crystal  symmetry  theory  result
BiMn3(BO3)4  C2  r2SCAN+U shifted to the HSE06 gap  long-wavelength index of refraction 2.01; electronic contribution to the dielectric constant 4.06; refractive index n (λ = 589 nm) 2.08; zero-frequency electronic birefringence Δn(0) 0.270; birefringence at 589 nm 0.313; Abbe's number 19
Ni2La5As  #140  DFT-r2SCAN  number of 4s electrons per arsenic atom in filled states 1.5; normalized first moment of the occupied As 4s projected density of states about EF -10.79 eV; number of 4p electrons per arsenic atom in filled states 3.8; normalized first moment of the occupied As 4p projected density of states about EF -2.91 eV
PrLa2Na3Te6  #12  r2SCAN+rVV10 shifted to the HSE06 gap  RI (λ = 589 nm, ⊥ ab plane) 2.80; refractive index nb at 589 nm 3.03; refractive index along the a axis at 589 nm 3.03
Ca4BaSe5  #12  r2SCAN+rVV10  modulus of rigidity 32.2 GPa; E-modulus 79.4 GPa; ν 0.23; crystal density 4.14 g/cm^3; bulk modulus (K) 49.7 GPa; universal anisotropy index A^U 0.50